| Formula | Symmetry | Case | Theory | Remark | Result |
|---|---|---|---|---|---|
| corundum (Al2O3) | - | fluorine dopant on an oxygen site complexed with a zirconium dopant on an aluminum site, charge -1, spin 1/2, about C1 symmetry, nucleus: O with 4 Al at 1.86 to 1.99 Å, 3.27 Å from the atom with the most spin | DD-PBE0 on HSE06 geometries | - | a_iso(¹⁷O) -22.0 MHz; anisotropic ¹⁷O hyperfine coupling constant b (A∥ = a + 2b) -2.34 MHz; CQ(¹⁷O) 2.39 MHz; net spin within the atom's Voronoi cell 0.025 electrons |
| monoclinic HfO2 | P21/c | Si on Hf's site next to W on Hf's site, charge -1, spin 1/2, about C1 symmetry, nucleus: O with 1 Si at 1.68 Å and 2 Hf at 2.10 to 2.18 Å, 3.75 Å from the atom with the most spin | DD-PBE0 on HSE06 geometries | may be spin-contaminated | a_iso(¹⁷O) 44.9 MHz; anisotropic ¹⁷O hyperfine coupling constant b (A∥ = a + 2b) 8.93 MHz; CQ(¹⁷O) -2.94 MHz; net spin within the atom's Voronoi cell -0.050 electrons |
| baddeleyite (ZrO2) | - | niobium dopant on a zirconium site complexed with the oxygen vacancy, charge 0, spin 1/2, on the O site with 4 Zr at a mean 2.21 Å, about C1 symmetry, nucleus: O with 1 Nb at 2.17 Å and 3 Zr at 2.19 to 2.22 Å, 2.17 Å from the atom with the most spin | r2SCAN on HSE06 geometries | in a test radical the isotropic part was over 25% off the all-electron value | a_iso(¹⁷O) -0.71 MHz; anisotropic ¹⁷O hyperfine coupling constant b (A∥ = a + 2b) -2.68 MHz |
| HfZrO4 | Pc | Al on Hf's site next to Ti on Hf's site, polar orthorhombic phase, Hf and Zr in alternate (001) planes, charge -2, spin 1/2, about C1 symmetry, nucleus: O with 1 Ti at 1.98 Å and 2 Zr at 2.04 to 2.16 Å, 1.98 Å from the atom with the most spin | PBEsol on HSE06 geometries | - | a_iso(¹⁷O) 3.55 MHz; anisotropic ¹⁷O hyperfine coupling constant b (A∥ = a + 2b) -0.59 MHz; CQ(¹⁷O) 1.29 MHz; net spin within the atom's Voronoi cell 0.000 electrons |